First-principles data

We ran r²SCAN+rVV10 on a surface Al atom (bonded to 3 O, and to Br of the adsorbate; 0.5 Å above the adsorbate-free surface's top heavy atom) beside reacted HBr (split into Br (on Al) and H (on O)) on bare (0001) surface of α-Al2O3 (coverage 0.73 per nm²) (remark: other products may be lower) and found that its shortest Al–O bond length is 1.72 angstrom, its maximum bond distance r_max(Al–O) is 1.88 angstrom and its distance from surface Al to the bonded Br atom of the adsorbate is 2.28 angstrom.